Simulation summary

Task: estimate the transition-state theory with Eckart tunneling on PW6B95-D3(BJ)//ωB97X-D3(BJ) result for the gas-phase abstraction Nb(CH3)3Cl2 + CH3 → Nb(CH3)3Cl + CH3Cl (remark: not checked against measurements).
Answer: log10(k∞/cm³ molecule⁻¹ s⁻¹) at 100 °C -19.5, log10(k∞/cm³ molecule⁻¹ s⁻¹) at 200 °C -18.0, log10(k∞/cm³ molecule⁻¹ s⁻¹) at 300 °C -17.0 and log10(k∞/cm³ molecule⁻¹ s⁻¹) at 400 °C -16.3

Task: estimate the transition-state theory with Eckart tunneling on ωB97M-V//ωB97X-D3(BJ) result for the gas-phase protolysis TaH2Cp2(OH) + H2O → TaHCp2(OH)2 + H2 (remark: this method missed its lab check on rates; part of the path wasn't followed, so the barrier may be higher).
Answer: log10(k∞/cm³ molecule⁻¹ s⁻¹) at 100 °C -26.7, log10(k∞/cm³ molecule⁻¹ s⁻¹) at 200 °C -23.9, log10(k∞/cm³ molecule⁻¹ s⁻¹) at 300 °C -22.1 and log10(k∞/cm³ molecule⁻¹ s⁻¹) at 400 °C -20.7